Calculations on arsenopyrite iron sulfarsenide (+4.5% shear strain between [100] and [010]) with GGA-PBEsol yield a nearest-neighbor distance averaged over all atoms of 2.215 Å, a smallest first-neighbour distance of sulfur of 2.141 Å and a maximum first-shell bond length around sulfur of 2.415 Å. With GGA-PBEsol, we obtain for orthorhombic MoWN (space group Imma, No. 74) (+4.5% shear strain between [100] and [001]) a nearest-neighbor distance averaged over all atoms of 2.102 Å, a smallest first-neighbour distance of tungsten of 2.098 Å and a maximum first-shell bond length around tungsten of 2.115 Å. With GGA-PBEsol, we obtain for Nb6PbGe (space group P-6m2) (on the lattice of V6PbGe) a nearest-neighbor distance averaged over all atoms of 2.683 Å and a mean bond length between the Nb site and its 12 nearest neighbours of 2.733 Å. With GGA-PBEsol, we obtain for cubic BiRbTl₂I₆ (space group Fm3̄m, No. 225) (on the lattice of Cs2RbBiI6) a nearest-neighbor distance averaged over all atoms of 3.373 Å and a mean bond length between the Tl site and its 12 nearest neighbours of 4.544 Å. With r²SCAN, we obtain for Hf3Ti2O10 (space group I4/mmm) (on the lattice of Hf3Zr2O10) a nearest-neighbor distance averaged over all atoms of 2.181 Å and a mean bond length between the Ti site and its 8 nearest neighbours of 2.170 Å. With GGA-PBEsol, we obtain for rhombohedral Mn₄Te₃Se (space group R3̄m, No. 166) (+1.5% uniaxial strain along [0001], other dimensions held) a nearest-neighbor distance averaged over all atoms of 2.802 Å, a smallest first-neighbour distance of tellurium of 2.802 Å and a maximum first-shell bond length around tellurium of 2.802 Å. With GGA-PBEsol, we obtain for a nanosheet of GeGa₂Se₄ a nearest-neighbor distance averaged over all atoms of 2.552 Å, an out-of-plane distance between the outermost atoms of 9.399 Å, a lattice constant a of 3.730 Å and a mean bond length between the Ga site and its 6 nearest neighbours of 2.634 Å. With GGA-PBEsol, we obtain for a nanosheet of ReNbS₄ (+2.4% biaxial strain in its plane) a nearest-neighbor distance averaged over all atoms of 2.404 Å, an out-of-plane distance between the outermost atoms of 3.137 Å, a smallest first-neighbour distance of rhenium of 2.391 Å and a maximum first-shell bond length around rhenium of 2.402 Å. Calculations on monoclinic LaAsSe₃ (space group P2₁/m, No. 11) (on the lattice of LaAsS3) with GGA-PBE yield a nearest-neighbor distance averaged over all atoms of 2.510 Å and an average distance from the Se site to its first coordination shell of 2.382 Å. Calculations on hexagonal MoNbS₄ (space group P6̄m2, No. 187) (+1% uniaxial strain along [1-100], other dimensions held) with PBE+D3(BJ) yield a nearest-neighbor distance averaged over all atoms of 2.433 Å, a smallest first-neighbour distance of sulfur of 2.415 Å and a maximum first-shell bond length around sulfur of 2.456 Å. Calculations on trigonal Cd₅MgS₆ (space group P3m1, No. 156) (on the lattice of MgCd5Se6) with GGA-PBEsol yield a nearest-neighbor distance averaged over all atoms of 2.618 Å and a mean bond length between the S site and its 4 nearest neighbours of 2.627 Å. Calculations on cubic niobium-germanium (space group Pm3̄n, No. 223) (on the lattice of V3Ge) with r²SCAN yield a nearest-neighbor distance averaged over all atoms of 2.440 Å and a mean bond length between the Nb site and its 14 nearest neighbours of 2.754 Å. Calculations on monoclinic zirconium tetraiodide (space group P2/c, No. 13) (+2.4% uniaxial strain along [100], other dimensions held) with PBE+D3(BJ) yield a nearest-neighbor distance averaged over all atoms of 2.782 Å, a smallest first-neighbour distance of zirconium of 2.716 Å and a maximum first-shell bond length around zirconium of 3.032 Å. With GGA-PBE, we obtain for spinel disodium tungstate (+2.4% biaxial strain in the (001) plane, other dimensions held) a nearest-neighbor distance averaged over all atoms of 1.989 Å, a smallest first-neighbour distance of sodium of 2.437 Å and a maximum first-shell bond length around sodium of 2.510 Å. Calculations on a nanosheet of Ga₂SeTe₂ (on the lattice of Sb2SeTe2) with GGA-PBE yield a nearest-neighbor distance averaged over all atoms of 2.804 Å, an out-of-plane distance between the outermost atoms of 6.223 Å and a mean bond length between the Ga site and its 6 nearest neighbours of 2.912 Å. Calculations on monoclinic Ga₂InLuO₆ (space group Cm, No. 8) (on the lattice of ScInGa2O6) with GGA-PBE yield a nearest-neighbor distance averaged over all atoms of 1.951 Å and a mean bond length between the Lu site and its 6 nearest neighbours of 2.178 Å.